DFT results

delta-AuSn by r²SCAN+rVV10 => a 4.328 Å, lattice parameter c 5.573 Å [experimental value: a = 4.323, c = 5.523 Å (NiAs (B8) type, powder, X-ray diffraction)]